Simulation summary

Compound  Space group  Case  Theory  Remark  Result
PtSeTe  P3m1  Sb substituting for Te, 1 in 9  PET-MAD-S 1.6 (machine-learned potential)  doubtful: it relaxed to a cell whose proportions differ from the given one's by over 8%  substitution energy -0.02 eV
ordered Sn0.5Si0.25Ge0.25O2  Immm, no. 71  -  rigid-ion Morse (force field)  -  shear modulus (Hill average) 129.4 GPa; Young's modulus (Hill average) 331.8 GPa; highest zone-centre vibration of the computed cell 939.5 cm⁻¹; energy of mixing from SnSiO4 and SnGeO4 in the Cmmm structure 7.380 meV/atom
Na2O  Fm-3m  (111) surface, 16.0 Å film  MACE-MPA-0 (machine-learned potential)  -  surface energy 0.30 J/m2
nickel gallium sulfide (NiGa2S4)  C2/m, no. 12  neutral sulfur vacancy (VS) (4-fold site), periodic cell with 28 atoms  DFT-LDA  doubtful  net spin moment of the cell 0.232 μB; largest spin moment on one atom 0.934 μB